First-principles data

Formula; Symmetry; System; Theory; Remark; Result
SiBrI3 bound to the silicon-terminated (10-11) face of hexagonal-phase MoSi2; -; -; r2SCAN+rVV10//rev-vdW-DF2; the same calculation in rev-vdW-DF2 missed its lab check on binding energies; "adsorption Gibbs free energy ΔG_ads(T, p) at T = 200 °C and p = 10 Pa, harmonic approximation 0.65 eV; adsorption Gibbs free energy ΔG_ads(T, p) at T = 300 °C and p = 10 Pa, harmonic approximation 0.92 eV; adsorption Gibbs free energy ΔG_ads(T, p) at T = 400 °C and p = 10 Pa, harmonic approximation 1.19 eV"
W; Im-3m; W vacancy; r2SCAN + dilute-defect thermodynamics with r2SCAN vibrations; this method missed its lab check on diffusion in compounds, but not in pure metals; log10 ceq (per lattice site) at 400 °C -26.8
amorphous In-Ga-Zn oxide (In:Ga:Zn = 3:2:1); -; "Ga atom (neighbours O at 1.82, 1.87, 1.88 and 1.90 Å; nearest metal Zn at 2.99 Å; 2.31 Å from the defect) at an O vacancy (charge +1; the missing O was bonded to 2 In and 2 Ga; nearest metals In at 2.1 Å, Ga at 2.3 Å, In at 2.3 Å, Ga at 2.4 Å and In at 3.0 Å)"; LAK on r2SCAN geometries; "a learned potential made the glass; it may ionize in a larger cell; this form is never the stable one in HSE06"; "l = 0 component of the spin population in the atom's PAW augmentation sphere 0.004 electrons; np↑ − np↓ within the atomic PAW sphere 0.001 electrons; net spin of d character in the atom's projector augmented-wave sphere 0.003 electrons"
the gas-phase ion-pair formation e⁻ + HfH(NMe2)2 → Hf(NMe2)2⁺ + H⁻ + e⁻; -; -; r2SCAN-D4//ωB97X-D3(BJ); not checked against measurements; 0 K thermochemical limit for the reaction 8.09 eV
an adlayer of C2H5 on Al/Sc-terminated Al3Sc(111); -; 1.16 nm² cell; optB88-vdW//rev-vdW-DF2; "not checked against measurements; at best metastable in rev-vdW-DF2; a forced packing, past saturation"; mean energy of formation per adsorbate from CH4(g) and H2(g) at 12.1 per nm² 2.86 eV
ionizing electron–AlCl3(OH2) collision producing AlCl3 + H2O⁺ + 2e in the gas phase; -; -; CCSD(T)//ωB97X-D3(BJ); not checked against measurements; 0 K thermochemical limit for the reaction 13.65 eV
CH2CO adsorbed on Ni(111); -; -; rev-vdW-DF2; -; "shortest adsorbate-to-substrate C–Ni bond distance 1.90 Å; shortest adsorbate-to-substrate O–Ni bond distance 1.99 Å; r_max(C–H), adsorbate-internal bonds 1.12 Å; C–C bond length in the adsorbate 1.44 Å; d(C–O) in the adsorbate 1.27 Å"
gas-phase dissociative ionization e⁻ + ZnEtF → ZnF + C2H5⁺ + 2 e⁻; -; -; ωB97M-V//ωB97X-D3(BJ); not checked against measurements; 0 K thermochemical limit for the reaction 11.00 eV
BuOH adsorbed on amorphous Si3N4 with 4.3 NH2 and 4.3 NH per nm²; -; coverage 0.86 per nm², intact; r2SCAN+rVV10; "one small patch, and a learned potential made the glass; the surface is metastable, as it has a lower form"; "q_ads (Bader, net) -0.05 e; adsorption-induced change in vacuum level, ΔE_vac 0.09 eV"
alpha-Al2O3; -; H_i–C_O, charge 0, spin 1/2, about C1 symmetry, nucleus: Al with 5 O at 1.84 to 2.03 Å, 1 C at 1.97 Å and 1 H at 2.11 Å, 1.97 Å from the atom with the most spin; HSE06; the isotropic part lacks core polarization; "²⁷Al Fermi contact coupling A_iso 44.4 MHz; ²⁷Al anisotropic hyperfine constant b (A∥ = a + 2b) 7.31 MHz"
formation of cyclo[C(CH2CH3)(SiH2)CHCHCHCH]* and H* from cyclo[C(CH2CH3)(SiH3)CHCHCHCH]* on the Si termination of IrSi(011) (lattice constants b < a < c); -; -; optB88-vdW//rev-vdW-DF2; "the same calculation in rev-vdW-DF2 missed its lab check; a much lower path may exist; it probably has a faster way to split; only an estimate, as no saddle converged"; "intrinsic activation energy of the surface step, from the adsorbed reactant 1.52 eV; transition-state energy referenced to the vapour-phase reactant -0.15 eV"
Si(100)-(2×1), with one H on each dimer atom; -; ordered monolayer of the alkyne C10H18 (Si-H* + R-C≡CH → Si-CH=CHR*, R = octyl), 3.38 molecules per nm², 2 per cell; rev-vdW-DF2; this kind of calculation missed its lab check; molecular layer thickness, taken as the vertical distance from the uncoated surface's top atom to the layer's top atom, H not counted 8.7 Å